Q: What does r2SCAN + Landauer transport give for the Σ3 (110) twist grain boundary in CsCl-type NiAl (remark: this method missed its lab check on pure metals' clean boundaries)?
A: The specific resistance is 0.463 fΩ m², the mean electron reflection probability is 32.3 % and the Landauer conductance per area is 0.6972 ×10¹⁵ S/m².

Q: What does r2SCAN + Landauer transport give for the (42-63) twin boundary in hcp Ru (remark: this method missed its lab check)?
A: The specific resistance is 0.779 fΩ m², the mean electron reflection probability is 54.8 % and the Landauer conductance per area is 0.7036 ×10¹⁵ S/m².

Task: estimate the r2SCAN + Landauer transport result for the BCC Ta (110)/HCP Ru (0001) heterostructure (lowest-energy arrangement of 3 small cells, stack read upward, surface cells matched 9:11, imposed strain up to 0.1%, close-packed-row misorientation 5°, two-plane interfacial mixing by random swaps of ~25% of those planes' atoms) (remark: this method missed its lab check on sharp joins of pure metals; the mixing is imposed, and needn't be stable).
Answer: specific resistance 0.852 fΩ m², mean electron reflection probability (incident from the lower Ta) 59.4 %, mean electron reflection probability (incident from the upper Ru) 58.9 % and Landauer conductance per area 0.6942 ×10¹⁵ S/m²

Q: What does PBEsol + Landauer transport give for the fcc Rh(111) / about 10 Å of melt-quenched Ta3SiN2 / fcc Rh(111) junction (the lowest in energy of 3 small samples, listed from the bottom up, close-packed rows parallel, the two leads aligned) (remark: the same calculation in r2SCAN missed its lab check on sharp joins of pure metals; a learned potential made the glass)?
A: The specific resistance is 2.97 fΩ m², the mean electron reflection probability is 86.7 % and the Landauer conductance per area is 0.2921 ×10¹⁵ S/m².

Q: What does PBEsol + SOC + Landauer transport give for the asymmetric 46.8° grain boundary (1 -12 8)/(14 -3 2) (Σ19) in fcc Ir (remark: the same calculation in r2SCAN missed its lab check)?
A: The specific resistance is 0.542 fΩ m², the mean electron reflection probability (incident from the (1 -12 8) grain) is 51.2 %, the mean electron reflection probability (incident from the (14 -3 2) grain) is 51.4 % and the Landauer conductance per area is 0.9469 ×10¹⁵ S/m².

Q: What does r2SCAN + Landauer transport give for a twin boundary on the (32-53) plane of hcp Zr (remark: this method missed its lab check; a lower structure may exist; may depend on the cell's size)?
A: The specific resistance is 2.59 fΩ m², the mean electron reflection probability is 56.3 % and the Landauer conductance per area is 0.2172 ×10¹⁵ S/m².

Task: estimate the PBEsol + Landauer transport result for the Σ27 (552)[1-10] symmetric tilt grain boundary in fcc Rh (remark: the same calculation in r2SCAN missed its lab check).
Answer: specific resistance 0.440 fΩ m², mean electron reflection probability 49.9 % and Landauer conductance per area 1.134 ×10¹⁵ S/m²

Task: estimate the r2SCAN + Landauer transport result for the (102) symmetric tilt boundary with tilt axis [010] in C11b MoSi2 (remark: this method missed its lab check on pure metals' clean boundaries; a lower structure may exist; sensitive to the cell, as the crystal has few channels; may not be converged).
Answer: specific resistance 13.7 fΩ m², mean electron reflection probability 65.0 % and Landauer conductance per area 0.04746 ×10¹⁵ S/m²